Computed values

compound	space group	functional	theoretical bandgap energy [eV]
MgO2Ti	R3m, No. 160	HSE06	1.6
C2CeSi	I-42d, No. 122	HSE06	0.5
AuCrSnTe5	P2/m, No. 10	r2SCAN+rVV10	0.0
N3S2SeTa3	P-31m, No. 162	B3LYP	1.7